Simulation summary

Task: estimate the DFT (r2SCAN) result for polar orthorhombic (Pca21) HfO2 with La on 6.25% of the cation sites, compensating vacancies on 1.56% of the O sites and uncompensated vacancies on 3.12% of the O sites (stress-free, one quasi-random Hf30La2O61 cell) (remark: not checked against measurements).
Answer: polycrystalline bulk modulus in the Hill approximation 197 GPa and Hill shear modulus, G_H 102 GPa

Task: estimate the DFT (r2SCAN) result for 0.781 at.% Al-substituted Ge (Fd-3m, impurity density 3.4×10²⁰ cm⁻³) (periodic array of neutral dopants, at the undoped r2SCAN lattice, no spin-orbit coupling, conduction band edge taken at L) (remark: the same calculation in HSE06 missed its lab check; the band edge that is followed isn't the host's outermost in this method).
Answer: calculated ΔE_g on doping (host-like band edges) -0.012 eV

Task: estimate the non-spin-polarized r2SCAN+rVV10//rev-vdW-DF2 result for the surface reaction CCHCHCHCC(ads) + O(ads) → CCCHCHCC(ads) + OH(ads) on Mo(321) (remark: the same calculation in rev-vdW-DF2 missed its lab check; these minima needn't be the lowest).
Answer: forward reaction barrier relative to the local minimum directly before the TS 1.301 eV and reverse activation energy relative to the adjacent product-side local minimum 0.376 eV

Q: What does ωB97M(2)//PBE0-D3(BJ) give for the gas-phase reaction Ir(CH2CHCHCH2)Cp → IrCp + CH2CHCHCH2 (remark: not checked against measurements)?
A: The heat of reaction, ΔH, at 298 K is 492.3 kJ/mol.

Q: What does ωB97M-V/C-PCM//B3LYP-D4 give for the aqueous oxidation of the Ge-Si bond of Ge(SiH3)(OH)2-SiH3 (a cluster model of SiGe) by H2O2 (no further explicit waters, etchant at 1 mol/L, one-step oxidation) (remark: this method missed its lab check; the change with temperature is unreliable; B3LYP-D4 and ωB97M-V disagree, so the saddle may be misplaced; a lower path may exist; probably too high, as this functional overestimates saddles with a long O-O bond; ωB97M-V's barriers for Ge and SiGe are far above those from measured etch rates)?
A: The log10 of the Eyring rate constant per bond (s⁻¹) at 80 °C and 1 M etchant is -12.0.

Task: estimate the DFT (LDA) result for yttrium-doped tetragonal HfO2 (space group P42/nmc) with Y on 18.8% of its cation sites and compensating vacancies on 4.69% of its O sites (stress-free, one quasi-random Hf26Y6O61 cell) (remark: the same calculation in r2SCAN+rVV10 missed its lab check; the tetragonal cell is distorted, and is tetragonal only on average; linear only in small fields; nearer to cubic than to tetragonal).
Answer: direction-averaged clamped-strain static permittivity 29.4, minimum principal static dielectric constant (clamped, constant strain) 24.6, median principal value of the static relative permittivity tensor, constant strain 29.8 and largest principal static dielectric constant at fixed strain 33.7

Task: estimate the DFT (r2SCAN) result for the (101) twin boundary in monoclinic ZrO2 (remark: from thin grains and few k-points, so it can be tenths of an eV off; a lower structure may exist).
Answer: highest occupied level relative to the bulk valence band maximum -0.03 eV and lowest unoccupied level minus the bulk CBM 0.16 eV

Q: What does rev-vdW-DF2 give for indium substituted for one aluminum atom 5.5 Å beneath the aluminum-terminated (110) surface of gamma TiAl (indices of the four-atom cell) (remark: this method missed its lab check on pure metals)?
A: The In-on-Al defect formation energy E_f (chemical potentials: gas-phase InH3 − 3/2 H2 for In, elemental solid for Al) is -1.51 eV.

Task: estimate the DFT (LDA) result for indium-doped HfO2 in the polar Pca2_1 phase, In on 6.25% of cation sites with compensating V_O on 1.56% of O sites ((001) film at -2% biaxial strain, one quasi-random Hf30In2O63 cell) (remark: not checked against measurements).
Answer: a lattice parameter 5.080 Å, lattice constant b 4.888 Å and c-axis lattice parameter 5.089 Å

Task: estimate the PBEsol ΔSCF on r2SCAN+rVV10 geometries result for a Cl atom (bonded to Si of the surface) of reacted ClF3 (split into Cl (on Si) and 3 × F (on Si)) on (111)-oriented CoSi2 with a bare surface ending in the atomic planes Si, Co, Si (coverage 0.91 per nm²) (remark: its lab check passed, but had no case like this; other products may be lower).
Answer: Cl 2p3/2 binding energy (referenced to the Fermi level, calibrated to one measured line) 198.65 eV

Q: What does PBE0-D3(BJ)/SMD//B3LYP-D4 with no outer waters give for the aqueous conversion of [VCl(OH)(H2O)4]⁺ (octahedral, triplet) to [VCl(OH)(H2O)3]⁺ (trigonal bipyramidal, triplet) (balanced by liquid water) (remark: not checked against measurements)?
A: The ΔG° at 25 °C is 17.4 kJ/mol.

Task: estimate the r2SCAN-D4//ωB97X-D3(BJ) result for the reactant complex of the gas-phase protolysis Al(CH3CH(CH3)O)(CH3)2 + HCl → Al(CH3)2Cl + CH3CH(CH3)OH (singlet) (remark: not checked against measurements).
Answer: H − H(separated reactants) at 298 K -37.2 kJ/mol

Q: What does DFT (PBEsol) give for α-PbO2-type TiO2 with 4 In and 4 Sb both substituting for Ti per 8 formula units (lowest arrangement found, stress-free) (remark: the same calculation in r2SCAN+rVV10 missed its lab check; these methods wrongly put other TiO2 phases below rutile; the α-PbO2-type cell's phonons weren't tested)?
A: The energy difference ΔE relative to the rutile structure is -16.4 meV per formula unit.

Task: estimate the r2SCAN+rVV10 result for MeNH2 adsorbed on amorphous Al2O3 with 7.2 OH per nm² (coverage 0.90 per nm², intact) (remark: one small patch, and a learned potential made the glass; the surface is metastable, as it has a lower form).
Answer: substrate deformation energy E_def,sub 0.46 eV, E(adsorbate in adsorbed geometry) − E(relaxed free adsorbate) 0.02 eV, interaction energy between the distorted adsorbate and distorted surface -1.92 eV and nonlocal dispersion component of E_ads -0.20 eV

Q: What does rev-vdW-DF2 give for CH3 adsorbed on the Si/Ti-terminated Ti5Si3(0001) surface (remark: the program warned about an electronic state)?
A: The ΔE_ZPE upon adsorption is 0.13 eV, the net QTAIM charge on the adsorbate is -0.67 e, the ΔΦ_ads at an area of 1.44 nm² per adsorbate is -0.17 eV and the highest unscaled harmonic adsorbate frequency ω_max is 2712 cm^-1.

Q: What does RPBE//r2SCAN+rVV10 give for the etch step (*O)2Si(CH3)2 + HF(g) + HF(g) → (*O)SiF(CH3)2 + *OH + HF(g) (HF breaking the Si-O back bond, with a second HF as the proton's relay) on amorphous SiO2 surface bearing 4.1 Si-CH3 groups per square nanometer (at the Si that starts bonded to O at 1.64, O at 1.65, C at 1.84 and C at 1.85 Å, whose 1.65 Å bond breaks, 1.45 nm² cell) (remark: not checked against measurements; one patch of a glass that a learned potential made; one site of one small amorphous model)?
A: The total adsorption energy of the two co-adsorbed reactants (negative for exothermic adsorption) is -0.41 eV and the overall reaction energy at the best site identified (reactants and products both separated) is -1.55 eV.

Q: What does r2SCAN+rVV10//rev-vdW-DF2 give for the reaction Ir(C2H4)(Cp)* → Ir(C2H4)* + (Cp)* on Al/Ir-terminated IrAl(110) (remark: this method puts whole depositions too far uphill)?
A: The reaction energy for separately adsorbed reactants and products is 0.31 eV.

Q: What does r2SCAN with a full core hole give for an O atom (neighbours Ga at 1.87 Å (which has 5 O), Zn at 1.92 Å (5 O), Ga at 1.93 Å (5 O)) in low-density amorphous InGaZnO4 (5.53 g/cm³) (defect-free, quenched sample 2, 1 eV broadening, energy scale calibrated to ZnO's measured peak) (remark: not checked against measurements; a learned potential made the glass)?
A: The O K-edge absorption intensity at the top of peak 1 of 3 (as a cross section) is 1.02 Mb, the σ_abs at O K-edge peak 2 of 3 is 1.05 Mb and the O K-edge XANES peak cross-section (peak 3 of 3) is 0.36 Mb.

Task: estimate the harmonic transition-state theory on RPBE//rev-vdW-DF2 result for the reaction Ru(Me-amd)2(CO)2* + H* → Ru(Me-amd)(CO)2* + HMe-amd* on Ru(0001) (HMe-amd: N,N'-dimethylacetamidine, Me-amd: N,N'-dimethylacetamidinate) (remark: the saddle is only one stage's, and another may be higher; DFT didn't follow the whole path).
Answer: log10 of the forward rate constant in site⁻¹ s⁻¹ at 200 °C and unit coverages 8.0, log10 of the forward rate constant in site⁻¹ s⁻¹ at 300 °C and unit coverages 9.1, log10 of the forward rate constant in site⁻¹ s⁻¹ at 400 °C and unit coverages 9.8 and base-10 logarithm of the per-site reverse rate constant in s⁻¹ at 300 °C and unit coverages 3.3

Q: What does hybrid DFT (HSE06) give for In,Nb-codoped polar orthorhombic ZrO2 (Pca2₁) with 12.5% In and 12.5% Nb on the cation sites (stress-free, one quasi-random Zr24In4Nb4O64 cell) (remark: not checked against measurements)?
A: The a lattice parameter is 5.290 Å, the lattice constant b is 5.038 Å and the c-axis lattice parameter is 5.082 Å.

Task: estimate the HSE06 ΔSCF result for an O atom (bonded to 2 Si at 1.62 Å with an angle of 132°; 3.2 Å from the defect's centre; 4.8 Å into the amorphous SiO2 from the interface) at interstitial H (charge -1; 3.8 Å into the amorphous SiO2 from the interface) in a stack of model structure 2 for the SiO2-on-Si(001) system (remark: atoms' shifts narrowly missed their lab check; one small model of the interface).
Answer: change in the same atom's O 1s binding energy on introducing the defect -0.51 eV

Q: What does RPBE on r2SCAN+rVV10 geometries give for one Zn atom on free-standing monolayer 1H-WSe2 with two neighbouring Se vacancies in the upper face (remark: not checked against measurements)?
A: The top-to-bottom penetration barrier (E_b) from the as-landed adsorbed state is 2.90 eV, the ΔE‡ for upward passage through the sheet, relative to the landing site on the lower face is 2.89 eV and the through-sheet diffusion barrier from the deepest site is 2.87 eV.

Q: What does ωB97M-V//ωB97X-D3(BJ) give for the Cl⁻ + H channel of DEA to gaseous HCl (remark: not checked against measurements)?
A: The thermochemical threshold at 0 K is 0.81 eV.

Q: What does PBEsol (partly with r2SCAN force constants) + T-matrix and Boltzmann transport give for interstitial Fe in zinc-blende GaAs (F-43m) (charge +1, 3 unpaired electrons, no free-carrier scattering, 1e20 defects/cm³) (remark: the same calculation in r2SCAN missed its lab check on dopants that give free carriers; the defect's scattering is probably a little low; leaves out scattering by the defect's spin or reorientation; rough, as an atom is too loosely held to be harmonic; sensitive to a small gap between the defect's levels)?
A: The lattice thermal conductivity at room temperature with defect scattering from force-constant changes only (defect mass neglected) is 17.4 W/(m·K).

Task: estimate the ωB97X-D3(BJ) result for the gas-phase reaction Ru(tmm)(CO)2 + SiH3NHSiH3 → RuH(N(SiH3)2)(tmm)(CO)2 (second reactant: a molecular model of an imide bridge; surface modeled: silicon nitride; tmm: trimethylenemethane) (remark: the pair has a much lower bound form, so the molecule may stay on the site instead; a species has a lower, rearranged form; a species is a high-lying triplet, not what would really form).
Answer: 298 K reaction entropy at 1 bar -161.8 J/(mol K) and ZPE contribution to the enthalpy of reaction -12.9 kJ/mol

Q: What does DFT (LDA) give for zinc- and silicon-codoped wurtzite Al0.75Sc0.25N, with 4.17% and 4.17% of cation sites occupied, respectively (stress-free, one quasi-random Al32Sc12Si2Zn2N48 cell)?
A: The static k value perpendicular to the c-axis at fixed strain is 9.61 and the static dielectric constant along c at fixed strain is 12.83.

Q: What does ωB97X-D3(BJ) give for gaseous AlF3(C2H4) (name: (ethylene)trifluoroaluminium)?
A: The r(Al-F) (center to ligand) is 1.654 Å, the r(Al-C) (center to ligand) is 2.474 Å, the smallest C2H4-Al-F angle is 96 degrees, the largest C2H4-Al-F angle is 100 degrees and the F–Al–F valence angle is 118 degrees.

Q: What does detailed balance with unit sticking on r2SCAN+rVV10//rev-vdW-DF2 give for CH3CCH adsorbed on N-terminated ε-TaN(10-11) (remark: the same calculation in rev-vdW-DF2 missed its lab check on binding energies)?
A: The desorption rate constant at 200 °C, log10(k/s⁻¹) is -23.0, the desorption rate constant at 300 °C, log10(k/s⁻¹) is -15.9 and the desorption rate constant at 400 °C, log10(k/s⁻¹) is -10.9.

Q: What does rev-vdW-DF2 give for CN-covered Mo/Si-terminated tetragonal MoSi2(110) (1.25 nm² cell) (remark: at best metastable in rev-vdW-DF2)?
A: The work function at an adsorbate density of 8.0 nm⁻² is 7.70 eV and the average Bader charge per adsorbate at a coverage of 8.0 nm⁻² is -0.84 e.

Q: What does rev-vdW-DF2//r2SCAN+rVV10 give for the reaction Ru(EtCp)2 → C14H17Ru* + H* (by C-H scission; Ru(EtCp)2 = bis(ethylcyclopentadienyl)ruthenium) at a full inhibitor layer of methanethiol (bound by MeSH → CH3S* + ½ H2; 6.1 per nm²), less one molecule per cell, on Cu(111) (clean surface) (1.48 nm² cell) (remark: not checked against measurements; an unconfirmed saddle; the inhibitors move aside, over an unknown barrier)?
A: The transition-state energy referenced to the reactants at infinite separation is 1.26 eV, the E_TS − E_IS, with the adsorbed state as initial state (IS) is 1.98 eV and the ΔE‡ shift of the TS level by the inhibitor (inhibited − uninhibited, best site on each) is 0.92 eV.

Task: estimate the r2SCAN+rVV10 result for a cluster of 5 Ti atoms on a single layer of 1T-HfS2 (lowest heaped or upright form).
Answer: shortest Ti-Ti distance in the cluster 2.56 Å, d_min(S_surf) 2.28 Å, sum of the Bader charges of the cluster atoms 4.02 e, Σm_Hirshfeld over the cluster atoms (spin only) 1.8 μB and adhesion energy relative to the free cluster frozen in its supported geometry (positive = bound) 11.53 eV

Q: What does hybrid DFT (HSE06) give for interstitial Fe in C (Fd-3m) (remark: a lower state may be missing; less sure for a partly filled d or f shell; a charge may not be stable; the host's gap may be too narrow; this method missed its lab check)?
A: The trap level E_t − E_v (+/2+) is 0.01 eV and the trap depth E_c − E_t (+/2+) is 5.28 eV.